Calculated properties

At the TASK level, the (11-20) surface of Pb2Cd2SnSe5 (R-3m) (4.2 Å film) shows an electron affinity χ of 2.71 eV.
At the DFT (r2SCAN) level, the (001) surface of Cu4MnTe4 (I-42m) (5.9 Å film) (remark: doubtful: it includes the strain energy of another functional's geometry) shows an E_surf of 0.53 J m-2.
At the SevenNet-0 (machine-learned potential) level, neutral V_Sn in Rb4Zn2PbSn (Amm2) (32-atom cell, from the pure elements) shows a formation enthalpy of 0.99 eV.
At the PET-OMat-S (machine-learned potential) level, Ti_Ta (4-fold site) in Ta3Si (P1) (1 in 24) shows a substitution energy of -0.24 eV.
According to DFT (PBEsol), Pb_Al in La6Al2NO (Fm-3m) (1 in 8) has a density of states N(E) averaged over approximately EF ± 0.4 eV of 0.580 states/eV per atom.
According to DFT (r2SCAN), the (010) surface of LaPtAuAl5 (Imm2) (10.9 Å film) has an electron work function of 4.08 eV.
At the hybrid DFT (HSE06) level, K2MgCoH6 (P-3m1) shows a density of states N(E) averaged over approximately EF ± 0.2 eV of 0.239 states/eV per atom.
At the r²SCAN+SOC level, SrMg2Pd (Cmcm) shows a density of states N(E) averaged over approximately EF ± 0.4 eV of 0.526 states/eV per atom.
According to DFT (r2SCAN), a neutral Ca interstitial in CaFe2Ni3 (P6/mmm) (36-atom cell) has a density of states N(E) averaged over approximately EF ± 0.4 eV of 0.511 states/eV per atom, an electron spin polarization in an energy window around EF of -45.69 %, a cell spin magnetic moment of 43.84 μ_B and a largest local magnetic moment (spin contribution) of 3.039 μ_B.
At the BEEF-vdW level, Ag_Ni (site 2 of 7) in CoNi7Ge4 (Pm) (1 in 14) (remark: doubtful: it includes the strain energy of another functional's geometry) shows a substitution energy of 1.72 eV.
According to hybrid DFT (HSE06), lithium niobate-type zinc metagermanate has a volume of 9.5 Å³ per atom.
According to DFT (PBEsol), Rh2NiAl3 (P2/m) (remark: doubtful: the cells may differ in a second way, such as a distortion that only some of them made, so their differences needn't come from the stated change) has a density of states N(E) averaged over approximately EF ± 0.4 eV of 0.371 states/eV per atom.
According to BEEF-vdW, Ba2Au7Sn (P-4m2) has a density of states N(E) averaged over approximately EF ± 0.4 eV of 0.362 states/eV per atom.
According to HSE12+SOC, a (101)-oriented slab of Lu2BiO2 (about 7 Å thick (on the ordered crystal's own axes), with Sc for the outermost Lu) has a density of states N(E) averaged over approximately EF ± 0.2 eV of 0.201 states/eV per atom.
According to DFT (r2SCAN), Sb_P in ZnFePO5 (P-1) (1 in 4) has a cell spin magnetic moment of 0.000 μ_B and a largest local magnetic moment (spin contribution) of 3.962 μ_B.
According to SevenNet-l3i5 (machine-learned potential), neutral V_Sn in Ba2GaSnAs (P-1) (30-atom cell, from the pure elements) has a formation enthalpy of 0.95 eV.